Computed values

According to a learned potential, quasi-harmonic to first order, on a structure that the potential relaxed and DFT didn't, tetragonal RuSrPH in P4/nmm, #129 has an orientationally averaged coefficient of linear thermal expansion α at 300 K from a machine-learned interatomic potential of 8.5 ×10⁻⁶ K⁻¹, a mean linear thermal expansion coefficient from 300 to 1000 K predicted by a machine-learning potential of 10.6 ×10⁻⁶ K⁻¹, a MLIP-predicted mode-averaged Gruneisen parameter at T = 300 K of 0.99, a thermal pressure coefficient αK_T at 300 K (MLIP) of 1.80 MPa/K, a linear thermal expansion coefficient along the a axis at 300 K from a machine-learning potential of 6.7 ×10⁻⁶ K⁻¹ and a linear thermal expansion coefficient along the b axis at 300 K from a machine-learned potential of 6.7 ×10⁻⁶ K⁻¹.

According to a learned potential, quasi-harmonic to first order, on a structure that the potential relaxed and DFT didn't, orthorhombic Co<sub>3</sub>Mn<sub>2</sub>B<sub>4</sub> in Immm, #71 has an orientationally averaged coefficient of linear thermal expansion α at 300 K from a machine-learned interatomic potential of 8.3 ×10⁻⁶ K⁻¹, a mean linear thermal expansion coefficient from 300 to 1000 K predicted by a machine-learning potential of 9.9 ×10⁻⁶ K⁻¹, a MLIP-predicted mode-averaged Gruneisen parameter at T = 300 K of 1.27, a thermal pressure coefficient αK_T at 300 K (MLIP) of 4.48 MPa/K, a linear thermal expansion coefficient along the a axis at 300 K from a machine-learning potential of 4.3 ×10⁻⁶ K⁻¹ and a linear thermal expansion coefficient along the b axis at 300 K from a machine-learned potential of 9.2 ×10⁻⁶ K⁻¹.

According to a learned potential, quasi-harmonic to first order, on a structure that the potential relaxed and DFT didn't, hexagonal Ga<sub>4</sub>Nb<sub>5</sub> in P6<sub>3</sub>/mcm, #193 has an orientationally averaged coefficient of linear thermal expansion α at 300 K from a machine-learned interatomic potential of 7.6 ×10⁻⁶ K⁻¹, a mean linear thermal expansion coefficient from 300 to 1000 K predicted by a machine-learning potential of 7.9 ×10⁻⁶ K⁻¹, a MLIP-predicted mode-averaged Gruneisen parameter at T = 300 K of 1.62, a thermal pressure coefficient αK_T at 300 K (MLIP) of 3.80 MPa/K, a linear thermal expansion coefficient along the a axis at 300 K from a machine-learning potential of 7.6 ×10⁻⁶ K⁻¹ and a linear thermal expansion coefficient along the b axis at 300 K from a machine-learned potential of 7.6 ×10⁻⁶ K⁻¹.

According to a learned potential, quasi-harmonic to first order, on a structure that the potential relaxed and DFT didn't, Cu2Ge3As4 in I-4m2 has an orientationally averaged coefficient of linear thermal expansion α at 300 K from a machine-learned interatomic potential of 5.8 ×10⁻⁶ K⁻¹, a mean linear thermal expansion coefficient from 300 to 1000 K predicted by a machine-learning potential of 6.4 ×10⁻⁶ K⁻¹, a MLIP-predicted mode-averaged Gruneisen parameter at T = 300 K of 0.72, a thermal pressure coefficient αK_T at 300 K (MLIP) of 1.32 MPa/K, a linear thermal expansion coefficient along the a axis at 300 K from a machine-learning potential of 8.7 ×10⁻⁶ K⁻¹ and a linear thermal expansion coefficient along the b axis at 300 K from a machine-learned potential of 8.7 ×10⁻⁶ K⁻¹.

According to a learned potential, quasi-harmonic to first order, on a structure that the potential relaxed and DFT didn't, BaMg2Ge2O7 in Cmcm has an orientationally averaged coefficient of linear thermal expansion α at 300 K from a machine-learned interatomic potential of 1.1 ×10⁻⁶ K⁻¹, a MLIP-predicted mode-averaged Gruneisen parameter at T = 300 K of 0.14, a thermal pressure coefficient αK_T at 300 K (MLIP) of 0.28 MPa/K, a linear thermal expansion coefficient along the a axis at 300 K from a machine-learning potential of 7.9 ×10⁻⁶ K⁻¹, a linear thermal expansion coefficient along the b axis at 300 K from a machine-learned potential of -19.4 ×10⁻⁶ K⁻¹ and a coefficient of linear thermal expansion parallel to c at 300 K (machine learning force field) of 14.9 ×10⁻⁶ K⁻¹.

At the a learned potential, quasi-harmonic to first order, on a structure that the potential relaxed and DFT didn't level, anti-Th3P4-type Bi<sub>3</sub>La<sub>4</sub> shows an orientationally averaged coefficient of linear thermal expansion α at 300 K from a machine-learned interatomic potential of 11.1 ×10⁻⁶ K⁻¹, a mean linear thermal expansion coefficient from 300 to 1000 K predicted by a machine-learning potential of 11.2 ×10⁻⁶ K⁻¹, a MLIP-predicted mode-averaged Gruneisen parameter at T = 300 K of 1.57, a thermal pressure coefficient αK_T at 300 K (MLIP) of 1.92 MPa/K, a linear thermal expansion coefficient along the a axis at 300 K from a machine-learning potential of 11.1 ×10⁻⁶ K⁻¹ and a linear thermal expansion coefficient along the b axis at 300 K from a machine-learned potential of 11.1 ×10⁻⁶ K⁻¹.

At the a learned potential, quasi-harmonic to first order, on a structure that the potential relaxed and DFT didn't level, tetragonal CuLuBC in P4/nmm, #129 shows an orientationally averaged coefficient of linear thermal expansion α at 300 K from a machine-learned interatomic potential of 10.1 ×10⁻⁶ K⁻¹, a mean linear thermal expansion coefficient from 300 to 1000 K predicted by a machine-learning potential of 11.3 ×10⁻⁶ K⁻¹, a MLIP-predicted mode-averaged Gruneisen parameter at T = 300 K of 1.63, a thermal pressure coefficient αK_T at 300 K (MLIP) of 4.45 MPa/K, a linear thermal expansion coefficient along the a axis at 300 K from a machine-learning potential of 10.7 ×10⁻⁶ K⁻¹ and a linear thermal expansion coefficient along the b axis at 300 K from a machine-learned potential of 10.7 ×10⁻⁶ K⁻¹.

According to a learned potential, quasi-harmonic to first order, on a structure that the potential relaxed and DFT didn't, orthorhombic NiSi<sub>2</sub>P<sub>3</sub> in Imm2, #44 has an orientationally averaged coefficient of linear thermal expansion α at 300 K from a machine-learned interatomic potential of 2.8 ×10⁻⁶ K⁻¹, a mean linear thermal expansion coefficient from 300 to 1000 K predicted by a machine-learning potential of 3.9 ×10⁻⁶ K⁻¹, a MLIP-predicted mode-averaged Gruneisen parameter at T = 300 K of 0.49, a thermal pressure coefficient αK_T at 300 K (MLIP) of 0.95 MPa/K, a linear thermal expansion coefficient along the a axis at 300 K from a machine-learning potential of 2.1 ×10⁻⁶ K⁻¹ and a linear thermal expansion coefficient along the b axis at 300 K from a machine-learned potential of 1.8 ×10⁻⁶ K⁻¹.

According to PET-OMat, quasi-harmonic to first order (on a structure that the potential relaxed and DFT didn't), cubic Ho<sub>3</sub>CaC in Pm-3m, #221 has an orientationally averaged coefficient of linear thermal expansion α at 300 K from a machine-learned interatomic potential of 17.9 ×10⁻⁶ K⁻¹, a mean linear thermal expansion coefficient from 300 to 1000 K predicted by a machine-learning potential of 18.6 ×10⁻⁶ K⁻¹, a MLIP-predicted mode-averaged Gruneisen parameter at T = 300 K of 1.84, a linear thermal expansion coefficient along the a axis at 300 K from a machine-learning potential of 17.9 ×10⁻⁶ K⁻¹, a linear thermal expansion coefficient along the b axis at 300 K from a machine-learned potential of 17.9 ×10⁻⁶ K⁻¹ and a coefficient of linear thermal expansion parallel to c at 300 K (machine learning force field) of 17.9 ×10⁻⁶ K⁻¹.

According to a learned potential, quasi-harmonic to first order, on a structure that the potential relaxed and DFT didn't, orthorhombic Zr<sub>3</sub>C<sub>2</sub> in Fddd, #70 has an orientationally averaged coefficient of linear thermal expansion α at 300 K from a machine-learned interatomic potential of 4.8 ×10⁻⁶ K⁻¹, a mean linear thermal expansion coefficient from 300 to 1000 K predicted by a machine-learning potential of 5.7 ×10⁻⁶ K⁻¹, a MLIP-predicted mode-averaged Gruneisen parameter at T = 300 K of 1.15, a thermal pressure coefficient αK_T at 300 K (MLIP) of 2.42 MPa/K, a linear thermal expansion coefficient along the a axis at 300 K from a machine-learning potential of 4.7 ×10⁻⁶ K⁻¹ and a linear thermal expansion coefficient along the b axis at 300 K from a machine-learned potential of 4.8 ×10⁻⁶ K⁻¹.

According to a learned potential, quasi-harmonic to first order, on a structure that the potential relaxed and DFT didn't, tetragonal Ga<sub>2</sub>ZnIr<sub>3</sub> in P4/mmm, #123 has an orientationally averaged coefficient of linear thermal expansion α at 300 K from a machine-learned interatomic potential of 9.4 ×10⁻⁶ K⁻¹, a mean linear thermal expansion coefficient from 300 to 1000 K predicted by a machine-learning potential of 9.8 ×10⁻⁶ K⁻¹, a MLIP-predicted mode-averaged Gruneisen parameter at T = 300 K of 2.30, a thermal pressure coefficient αK_T at 300 K (MLIP) of 6.60 MPa/K, a linear thermal expansion coefficient along the a axis at 300 K from a machine-learning potential of 9.5 ×10⁻⁶ K⁻¹ and a linear thermal expansion coefficient along the b axis at 300 K from a machine-learned potential of 9.5 ×10⁻⁶ K⁻¹.

According to a learned potential, quasi-harmonic to first order, on a structure that the potential relaxed and DFT didn't, Ni2In3 in P-3m1 has an orientationally averaged coefficient of linear thermal expansion α at 300 K from a machine-learned interatomic potential of 13.9 ×10⁻⁶ K⁻¹, a mean linear thermal expansion coefficient from 300 to 1000 K predicted by a machine-learning potential of 14.3 ×10⁻⁶ K⁻¹, a MLIP-predicted mode-averaged Gruneisen parameter at T = 300 K of 1.95, a thermal pressure coefficient αK_T at 300 K (MLIP) of 4.43 MPa/K, a linear thermal expansion coefficient along the a axis at 300 K from a machine-learning potential of 15.5 ×10⁻⁶ K⁻¹ and a linear thermal expansion coefficient along the b axis at 300 K from a machine-learned potential of 15.5 ×10⁻⁶ K⁻¹.